{"compound": "Ti4CrSi3", "space_group": "I4/mcm", "system": "double counting: fixed, kelvin: 600", "method": "PBEsol+DMFT at 600 K with a fixed double counting, paramagnetic", "paramagnet's gap by DMFT [eV]": 0.0, "mass enhancement by DMFT": 1.2, "electronic heat capacity coefficient γ by DMFT, per formula unit [mJ/(mol K²)]": 14.2, "paramagnet's largest lasting local moment along one axis by DMFT [μB]": 0.3, "largest instantaneous local moment along one axis by DMFT [μB]": 2.04}